Simulation summary

- pair of bare Mo(110) and, as its reference, amorphous HfO₂ with 6.7 OH/nm², initial uptake of MoCl5 after the inhibitor pyridine (100 Pa; a layer with a one-molecule gap in each cell wherever it stays), precursor at 10 Pa: transition-state theory on optB88-vdW//r2SCAN+rVV10 (no better than guessing on published processes) (remark: r2SCAN+rVV10 missed its lab check on sticking probabilities; first steps on ideal surfaces, not a film's selectivity; one patch of a glass that a learned potential made; this approach missed its lab check on selectivity; uptake on HfO2 may be too high; uptake on Mo(110) may be too high) log10 of the uptake rate on Mo(110) over that on HfO2 (250 °C) 0.0, log10 of the uptake rate on Mo(110) over that on HfO2 (400 °C) -0.1